First-principles data

r2SCAN+rVV10 predicts that glassy In–Zn–Sn–Hf–O (20.2 at.% In, 8.7 at.% Zn, 7.1 at.% Sn, 3.6 at.% Hf and 60.4 at.% O) (remark: a learned potential made the glass; this method failed its lab check; its conductivities tend to be low) has a Allen-Feldman thermal conductivity (100 K) of 0.442 W/(m K), a Allen-Feldman thermal conductivity (150 K) of 0.580 W/(m K), a Allen-Feldman thermal conductivity (200 K) of 0.677 W/(m K), a Allen-Feldman thermal conductivity (250 K) of 0.743 W/(m K), a Allen-Feldman thermal conductivity (400 K) of 0.844 W/(m K) and a Allen-Feldman thermal conductivity (500 K) of 0.874 W/(m K).

r2SCAN+rVV10 gives amorphous Hf88Y12 oxide (remark: a learned potential made the glass; this method failed its lab check; its conductivities tend to be low) a Allen-Feldman thermal conductivity (600 K) of 0.989 W/(m K).

r2SCAN+rVV10 predicts that amorphous Zr60Si27Sr13 oxide (remark: a learned potential made the glass; this method failed its lab check; its conductivities tend to be low) has a Allen-Feldman thermal conductivity (100 K) of 0.423 W/(m K), a Allen-Feldman thermal conductivity (150 K) of 0.579 W/(m K), a Allen-Feldman thermal conductivity (200 K) of 0.687 W/(m K), a Allen-Feldman thermal conductivity (250 K) of 0.763 W/(m K), a Allen-Feldman thermal conductivity (400 K) of 0.887 W/(m K) and a Allen-Feldman thermal conductivity (500 K) of 0.928 W/(m K).

r2SCAN+rVV10 gives glassy Si$_{2}$Te$_{5}$S$_{3}$ (remark: a learned potential made the glass; this method failed its lab check; its conductivities tend to be low) a Allen-Feldman thermal conductivity (100 K) of 0.111 W/(m K), a Allen-Feldman thermal conductivity (150 K) of 0.118 W/(m K), a Allen-Feldman thermal conductivity (200 K) of 0.122 W/(m K), a Allen-Feldman thermal conductivity (250 K) of 0.125 W/(m K), a Allen-Feldman thermal conductivity (400 K) of 0.129 W/(m K) and a Allen-Feldman thermal conductivity (500 K) of 0.130 W/(m K).

r2SCAN+rVV10 predicts that glassy Hf–Ba–Al–O–N (27.1 at.% Hf, 7.6 at.% Ba, 5.2 at.% Al, 41.5 at.% O and 18.7 at.% N) (remark: a learned potential made the glass; this method failed its lab check; its conductivities tend to be low) has a Allen-Feldman thermal conductivity (600 K) of 0.727 W/(m K).

r2SCAN+rVV10 gives glassy Al–Ti–Te–O (27.3 at.% Al, 5.7 at.% Ti, 4.9 at.% Te and 62.1 at.% O) (remark: a learned potential made the glass; this method failed its lab check; its conductivities tend to be low) a Allen-Feldman thermal conductivity (100 K) of 0.453 W/(m K), a Allen-Feldman thermal conductivity (150 K) of 0.702 W/(m K), a Allen-Feldman thermal conductivity (200 K) of 0.894 W/(m K), a Allen-Feldman thermal conductivity (250 K) of 1.04 W/(m K), a Allen-Feldman thermal conductivity (400 K) of 1.28 W/(m K) and a Allen-Feldman thermal conductivity (500 K) of 1.35 W/(m K).

r2SCAN+rVV10 predicts that glassy GaGeSe (atomic ratio Ga:Ge:Se = 27:5:68) (remark: a learned potential made the glass; this method failed its lab check; its conductivities tend to be low) has a Allen-Feldman thermal conductivity (100 K) of 0.149 W/(m K), a Allen-Feldman thermal conductivity (150 K) of 0.161 W/(m K), a Allen-Feldman thermal conductivity (200 K) of 0.166 W/(m K), a Allen-Feldman thermal conductivity (250 K) of 0.168 W/(m K), a Allen-Feldman thermal conductivity (400 K) of 0.171 W/(m K) and a Allen-Feldman thermal conductivity (500 K) of 0.172 W/(m K).

r2SCAN+rVV10 gives glassy Si–La–Al–O (20.1 at.% Si, 12.9 at.% La, 2.9 at.% Al and 64 at.% O) (remark: a learned potential made the glass; this method failed its lab check; its conductivities tend to be low) a Allen-Feldman thermal conductivity (100 K) of 0.354 W/(m K), a Allen-Feldman thermal conductivity (150 K) of 0.470 W/(m K), a Allen-Feldman thermal conductivity (200 K) of 0.550 W/(m K), a Allen-Feldman thermal conductivity (250 K) of 0.608 W/(m K), a Allen-Feldman thermal conductivity (400 K) of 0.708 W/(m K) and a Allen-Feldman thermal conductivity (500 K) of 0.744 W/(m K).

r2SCAN+rVV10 predicts that amorphous Ge26Te74 (remark: a learned potential made the glass; this method failed its lab check; its conductivities tend to be low) has a Allen-Feldman thermal conductivity (600 K) of 0.129 W/(m K).

r2SCAN+rVV10 gives glassy Zr–Hf–Lu–O (18.2 at.% Zr, 12.8 at.% Hf, 2.7 at.% Lu and 66.2 at.% O) (remark: a learned potential made the glass; this method failed its lab check; its conductivities tend to be low) a Allen-Feldman thermal conductivity (100 K) of 0.446 W/(m K), a Allen-Feldman thermal conductivity (150 K) of 0.628 W/(m K), a Allen-Feldman thermal conductivity (200 K) of 0.763 W/(m K), a Allen-Feldman thermal conductivity (250 K) of 0.858 W/(m K), a Allen-Feldman thermal conductivity (400 K) of 1.01 W/(m K) and a Allen-Feldman thermal conductivity (500 K) of 1.06 W/(m K).

r2SCAN+rVV10 predicts that glassy Si–La–O (22.1 at.% Si, 13.5 at.% La and 64.4 at.% O) (remark: a learned potential made the glass; this method failed its lab check; its conductivities tend to be low) has a Allen-Feldman thermal conductivity (100 K) of 0.346 W/(m K), a Allen-Feldman thermal conductivity (150 K) of 0.456 W/(m K), a Allen-Feldman thermal conductivity (200 K) of 0.532 W/(m K), a Allen-Feldman thermal conductivity (250 K) of 0.586 W/(m K), a Allen-Feldman thermal conductivity (400 K) of 0.682 W/(m K) and a Allen-Feldman thermal conductivity (500 K) of 0.716 W/(m K).

r2SCAN+rVV10 predicts that glassy GeSiSe (atomic ratio Ge:Si:Se = 43:24:33) (remark: a learned potential made the glass; this method failed its lab check; its conductivities tend to be low) has a Allen-Feldman thermal conductivity (600 K) of 0.257 W/(m K).